{"compound": "trigonal indium gallium nitride (InGaN2)", "space_group": "P3m1, trigonal", "method": "PET-OMAD-S (machine-learned potential)", "elastic modulus C44 [GPa]": 55.38, "ν_H": 0.307, "calculated Vickers hardness (empirical relation) [GPa]": 10.05, "speed of sound (longitudinal, polycrystalline) [km/s]": 6.033, "v_t (polycrystal) [km/s]": 3.184, "θ_D from the mean sound velocity [K]": 445.8}